First-principles data

formula  method  remark  thermal conductivity at 300 K from Allen-Feldman theory [W/(m·K)]  thermal diffusivity D at T = 300 K [mm²/s]
a-TiO2–La2O3 (74.2 mol% TiO2, 25.8 mol% La2O3)  r2SCAN+rVV10  a learned potential made the glass; this method failed its lab check; its conductivities tend to be low  0.823  0.349
a-Ta2O5–HfO2–Y2O3 (57.6 mol% Ta2O5, 30.5 mol% HfO2, 11.9 mol% Y2O3)  r2SCAN+rVV10  a learned potential made the glass; this method failed its lab check; its conductivities tend to be low  0.714  0.312
a-SiO2–P2O5 (91.9 mol% SiO2, 8.1 mol% P2O5)  r2SCAN+rVV10  a learned potential made the glass; the cells have voids; this method failed its lab check; its conductivities tend to be low  0.896  0.539
a-Hf0.7Sc0.18Al0.12O0.74N0.74  r2SCAN+rVV10  a learned potential made the glass; this method failed its lab check; its conductivities tend to be low  0.803  0.327
amorphous Ta39Zr38Hf23 oxide  r2SCAN+rVV10  a learned potential made the glass; this method failed its lab check; its conductivities tend to be low  0.837  0.347
amorphous Zr48Ta29Al18Si5 oxide  r2SCAN+rVV10  a learned potential made the glass; this method failed its lab check; its conductivities tend to be low  0.859  0.363
a-TiO2–Bi2O3 (90.7 mol% TiO2, 9.3 mol% Bi2O3)  r2SCAN+rVV10  a learned potential made the glass; this method failed its lab check; its conductivities tend to be low  1.04  0.404
a-In9As29Sb10Se52 (at.%)  r2SCAN+rVV10  a learned potential made the glass; this method failed its lab check; its conductivities tend to be low  0.157  0.114